Simulation summary

| Compound | Symmetry | System | Functional | Remark | Result |
|---|---|---|---|---|---|
| methylated a-SiO2 (SiOCH model) with 2.8 Si-CH3 and 1.4 OH per nm² | - | reaction OH* + HexSH → C6H13S* + H2O (HexSH = hexanethiol), 1.45 nm² surface unit cell, gas-phase pressure of 10 Pa | transition-state theory on r²SCAN+rVV10 | this method missed its lab check on sticking probabilities; one patch of a glass that a learned potential made; the slab may have a lower form | log10 of the net turnover frequency in s⁻¹ at 150 °C, neglecting competing reactions -12.1; log10 of the net turnover frequency in s⁻¹ at 250 °C, neglecting competing reactions -10.1; log10 of the net turnover frequency in s⁻¹ at 350 °C, neglecting competing reactions -8.7; log10 of the net turnover frequency in s⁻¹ at 450 °C, neglecting competing reactions -7.7 |
| substitutional ruthenium on an copper site in a-Cu50Ta50 | - | site-averaged | RPBE on r²SCAN geometries | not checked against measurements; a learned potential made the glass; only 2 sites gave a value | E_f of the substitutional defect relative to bulk Ru and bulk Cu -0.71 eV |
| C2H6/Mo(110) adsorption system | - | - | rev-vdW-DF2 | - | ΔZPVE on adsorption -0.01 eV; q_ads (Bader) -0.05 e; Δφ on adsorption at 1.12 nm² per adsorbate -0.36 eV; ω_max of the adsorbate (harmonic) 3014 cm^-1 |
| Ta(NH3)Cl2(ads) on nitrogen-terminated ε-TaN(10-11) | - | - | rev-vdW-DF2 | - | shortest Ta–N bond length between adsorbate and surface 1.97 Å; shortest bond between an Ta atom of the adsorbate and an Ta atom of the surface 2.77 Å; shortest Cl–Ta bond length between adsorbate and surface 2.51 Å; maximum Ta-Cl bond length within the adsorbate 2.51 Å; tantalum–nitrogen bond length in the adsorbate 2.31 Å; maximum N-H bond length within the adsorbate 1.03 Å |
| zinc-blende SiGe | F-43m | vacancy of Si, an ordered alloy, charge -2, spin 1, about C3v symmetry, nucleus: Si with 4 Ge at 2.40 to 2.44 Å, 2.44 Å from the atom with the most spin, mean of 6 alike | r²SCAN on HSE06 geometries | the ground state is unsure | integrated spin magnetization in the atom's Voronoi volume 0.056 electrons |
| a-InZnO (In:Zn = 1:2) | - | O atom (bonded to 3 In and 2 Zn at 2.10 to 2.30 Å), defect-free quenched configuration #2 | LAK on r²SCAN geometries | such values missed their lab check; a learned potential made the glass | C_Q(¹⁷O) -1.80 MHz |
| reaction H2* + Cl* → HCl* + H* on Co/Si-terminated CoSi(100) | - | - | RPBE//rev-vdW-DF2 | no saddle was found on the path | barrier along the proposed path, relative to the separately adsorbed reactants 1.13 eV |
| intermetallic CaAuBi | P63mc | r²SCAN geometry | LAK + Boltzmann transport with a constant mean free path | not checked against measurements; without dispersion, so weakly bound layers or chains may lie too far apart; its Fermi surface is small, so slight doping could change this greatly | transverse orbital magnetoresistance Δρ/ρ at Bλ = 100 T nm (averaged over three axes) 7.0 %; transverse orbital magnetoresistance Δρ/ρ at Bλ = 1000 T nm (averaged over three axes) 180 %; longitudinal orbital MR (three-axis average, field × mean free path = 100 T nm) 2.9 %; longitudinal orbital MR (three-axis average, field × mean free path = 1000 T nm) 25 % |